Simulation summary

r2SCAN+D3(BJ) gives V2S5 (P21/m) a minimum distance from V to its nearest neighbors of 2.025 Å and a maximum first-shell V–neighbour separation r_max of 2.602 Å.